Simulation summary

Task: estimate the r2SCAN meta-GGA result for CaNb2Ir2 in I4/mmm.
Answer: atomic volume 20.6 A^3/atom

Task: estimate the DFT (PBEsol) result for a tin-for-silicon substitution (Sn<sub>Si</sub>) (8-fold site) in CaNi<sub>4</sub>Si<sub>6</sub> in I-42m (1-in-18 replacement).
Answer: substitution energy 0.70 eV

Task: estimate the LAK result for RhPtNiAl<sub>3</sub> in P4mm.
Answer: mean density of states in a window of roughly ±0.4 eV centred on E<sub>F</sub> 0.377 states/eV per atom

Q: What does HSE06 hybrid DFT give for a neutral antimony-on-indium antisite (Sb<sub>In</sub>) in In<sub>2</sub>Ga<sub>2</sub>Al<sub>3</sub>Sb<sub>7</sub> in Imm2 (periodic cell with 28 atoms)?
A: The calculated widest DOS gap near the Fermi level E<sub>F</sub> is 0.346 eV and the calculated energy of the lowest unoccupied state relative to the highest occupied state is 0.346 eV.

Q: What does TM give for ReFeP(010) in Pnma (5.6 Å thick)?
A: The electron work function is 4.95 eV.

Task: estimate the r2SCAN meta-GGA result for a cadmium-for-copper substitution (Cd<sub>Cu</sub>) in CoAu<sub>2</sub>CuSn<sub>4</sub> in P2/m (1-in-4 replacement).
Answer: substitution energy 0.86 eV

Q: What does LMBJ give for Na2TeO3 in P21/c?
A: The calculated widest DOS gap near the Fermi level E<sub>F</sub> is 4.500 eV and the calculated energy of the lowest unoccupied state relative to the highest occupied state is 4.500 eV.

Q: What does HSE12s give for WFe<sub>5</sub>Al<sub>4</sub> in P4/mmm?
A: The net magnetization is 1.36 Bohr magnetons per atom.

Q: What does r²SCAN0 give for ordered CsRb<sub>2</sub>Au<sub>3</sub>Sb<sub>0.5</sub>As<sub>1.5</sub> in Pm?
A: The strong optical absorption onset E<sub>onset</sub> at 10 μm⁻¹ is 3.016 eV, the reflectance at 589 nm is 25.05 %, the refractive index at a wavelength of 589 nm is 3.004, the Im(ñ) at 589 nm is 0.000, the refractive index at a wavelength of 193 nm is 1.331 and the Im(ñ) at 193 nm is 1.605.

Task: estimate the DFT-LDA result for CeCd3 in I4/mmm.
Answer: calculated electronic band gap 0.00 eV

Q: What does DFT (PBEsol) give for NiAuTe<sub>4</sub> in P2/m?
A: The mean density of states in a window of roughly ±0.4 eV centred on E<sub>F</sub> is 0.565 states/eV per atom.

Task: estimate the HSE06 hybrid DFT result for the neutral palladium vacancy (V<sub>Pd</sub>) (site 2 of 5) in HfPd<sub>14</sub>Al in P4/mmm (32-atom supercell, elemental reference states) (remark: doubtful: it includes the strain energy of another functional's geometry).
Answer: defect formation enthalpy ΔH<sub>f</sub> 1.27 eV

Experiment gives undoped GeO2 (rutile, P42/mnm) a band gap of 4.68 eV.
Task: estimate the DFT (PBEsol) result for an iron-for-germanium substitution (Fe<sub>Ge</sub>) in α-cristobalite germania (1-in-8 replacement).
Answer: calculated widest DOS gap near the Fermi level E<sub>F</sub> 0.936 eV and calculated energy of the lowest unoccupied state relative to the highest occupied state 0.936 eV

Q: What does DFT (PBEsol) give for a nickel-for-zinc substitution (Ni<sub>Zn</sub>) (site 1 of 3) in EuZn<sub>11</sub> in I4<sub>1</sub>/amd (1-in-22 replacement)?
A: The lattice parameter along the a axis is 10.41 Å, the lattice parameter c is 6.671 Å, the average of the 12 shortest interatomic distances from the doping site is 2.742 Å and the per-atom volume change ΔV/V<sub>0</sub> is -1.444 %.

Q: What does MACE-MPA-0 (machine-learned potential) give for Ta<sub>5</sub>Nb<sub>2</sub>Co<sub>6</sub>(10-11) in R-3m (12.6 Å thick)?
A: The specific surface energy is 2.67 J m⁻².

Q: What does DFT (PBEsol) give for W<sub>4</sub>PtCuAl<sub>10</sub> in I4/mmm?
A: The ΔE<sub>f</sub> is -0.13 eV/atom.

Q: What does DFT (PBEsol) give for a neutral Pd vacancy (site 3 of 3) in Pd7B3 in P63mc (40-atom cell)?
A: The mean density of states in a window of roughly ±0.4 eV centred on E<sub>F</sub> is 0.343 states/eV per atom.

Task: estimate the DFT-LDA result for Ti<sub>5</sub>ZnSb<sub>2</sub>(101) in I4/mcm (4.6 Å thick).
Answer: mean density of states in a window of roughly ±0.2 eV centred on E<sub>F</sub> 1.378 states/eV per atom

Task: estimate the DFT-LDA result for neutral interstitial bromine (Br<sub>i</sub>) in La<sub>2</sub>GeBr<sub>2</sub> in P-3m1 (periodic cell with 35 atoms).
Answer: calculated widest DOS gap near the Fermi level E<sub>F</sub> 0.386 eV and calculated energy of the lowest unoccupied state relative to the highest occupied state 0.000 eV

Q: What does optB88-vdW give for Cd substituting for Mg in Mg2LaZn3 in P6/mmm (1 in 12)?
A: The mean density of states in a window of roughly ±0.4 eV centred on E<sub>F</sub> is 0.461 states/eV per atom.

Q: What does HSE06 hybrid DFT give for Ba2PtInO6 in Fm-3m?
A: The mean density of states in a window of roughly ±0.4 eV centred on E<sub>F</sub> is 0.528 states/eV per atom.

Q: What does DFT (PBEsol) give for MgCd<sub>5</sub>Te<sub>6</sub>(010) in Cm (6.9 Å thick)?
A: The conduction band minimum below the vacuum level is 3.72 eV.

Q: What does DFT-LDA give for HfSiC<sub>2</sub>(010) in Pmc2<sub>1</sub> (18.6 Å thick)?
A: The IP is 4.00 eV.

Q: What does DFT (PBEsol) give for the (110) surface of Sr4AuGa in P4/mmm (5.4 Å film)?
A: The electron work function is 2.61 eV.